{"formula": "Li7TaO6", "sg": "R3", "case": "under uniaxial strain of +2.4% in the [0001] direction", "xc": "QSGW", "theoretical smallest direct gap [eV]": 8.373}
{"formula": "LiCuInAlTe3S", "sg": "P1", "xc": "DFT-r2SCAN", "theoretical band gap [eV]": 1.51}
{"formula": "Tl2GeS", "sg": "I-42d", "xc": "revPBE0", "volume [Å³ per atom]": 30.8}
{"formula": "PbSiP2", "sg": "I-42d", "xc": "DFT-PBEsol", "remark": "without LO-TO splitting", "top optical phonon [cm⁻¹]": 492}
{"formula": "Ag2Al2STeSe2", "sg": "C2", "xc": "DFT-PBEsol", "lowest optical phonon at the zone centre (negative if imaginary) [cm⁻¹]": 27.16}
{"formula": "NiPdAgIn", "sg": "Pmmm", "xc": "DFT-HSE06", "energy of formation [eV per atom]": -0.24}
{"formula": "Ti4MoAl3", "sg": "I4/mmm", "xc": "DFT-PBEsol", "lowest optical phonon at the zone centre (negative if imaginary) [cm⁻¹]": 147.5, "resistivity from phonons at 300 K (in the basal plane) [μΩ cm]": 91.70, "resistivity from phonons at 300 K (along c) [μΩ cm]": 108.3, "electron-phonon coupling constant λ": 0.452, "electrons' mean free path at 300 K [nm]": 2.479}
{"formula": "Zn4S2SeTe", "sg": "I-42m", "xc": "DFT (LDA)", "volume [Å³ per atom]": 21.1}
{"formula": "MgCd5S2Te4", "sg": "P3m1", "xc": "DFT-r2SCAN", "mean electron mass [electron masses]": 0.13}
{"formula": "Mg2CdZnSe4", "sg": "Cm", "xc": "DFT-r2SCAN", "density [g/cm³]": 4.328, "mean distance to the nearest neighbour [Å]": 2.524, "lattice constant a [Å]": 15.47, "lattice constant b [Å]": 4.186, "lattice constant c [Å]": 7.256, "β of the conventional cell [°]": 117.7}
{"formula": "Cd4MgS4Se", "sg": "R3m", "case": "biaxial ε∥ = +0.8%, (11-20) plane", "xc": "DFT-r2SCAN", "volume [Å³ per atom]": 25.7}
{"formula": "Ge2SnS3Se3", "sg": "P3m1", "xc": "rVV10", "energy of formation [eV per atom]": -0.24}
{"formula": "Na3HgF6", "sg": "R3", "case": "under 16 GPa", "xc": "DFT-HSE06", "remark": "doubtful: the average over energy may be far from the value at the Fermi level itself, and can even change the other way", "density of states within about 0.2 eV of the Fermi level [states/eV per atom]": 0.768}
{"formula": "LuNbS4", "sg": "I4_1/a", "xc": "DFT-r2SCAN", "mean electron mass [electron masses]": 0.86}
{"formula": "NbV3Au4Al4", "sg": "C2/m", "xc": "MACE-MPA-0 (machine-learned potential)", "remark": "not the ground state", "shear modulus (Hill average) [GPa]": 46.27, "Young's modulus (Hill average) [GPa]": 124.4, "highest zone-centre vibration of the computed cell [cm⁻¹]": 273.8, "energy of mixing from NbAuAl and VAuAl in the P63/mmc structure [meV/atom]": 3.451, "Poisson's ratio (Hill average)": 0.344, "longitudinal speed of sound in a polycrystal [km/s]": 4.394}
{"formula": "Li4Zn4AsP3", "sg": "Cm", "xc": "DFT-HSE06", "density [g/cm³]": 4.054, "mean distance to the nearest neighbour [Å]": 2.484, "lattice constant a [Å]": 14.93, "lattice constant b [Å]": 4.050, "lattice constant c [Å]": 7.015, "β of the conventional cell [°]": 118.0}